First-principles data

1. hydroxylated α-Al2O3(0001) with 15.3 bridging OH/nm², reaction O-AlMe2* + H2O2 → O-AlMe(OMe)* + H2O (oxidant's insertion; following O-H* + AlMe3 → O-AlMe2* + CH4; the grafted Al is bonded to one O and one OH of the surface), 1.37 nm² cell: transition-state theory on RPBE//r²SCAN+rVV10 (remark: not checked against measurements) log10 of the rate of crossing the barrier in s⁻¹ (from the gas at 1 Torr, per free site, 100 °C) -2.4, log10 of the rate of crossing the barrier in s⁻¹ (from the gas at 1 Torr, per free site, 200 °C) -1.6, log10 of the rate of crossing the barrier in s⁻¹ (from the gas at 1 Torr, per free site, 300 °C) -1.1, log10 of the rate of crossing the barrier in s⁻¹ (from the gas at 1 Torr, per free site, 400 °C) -0.7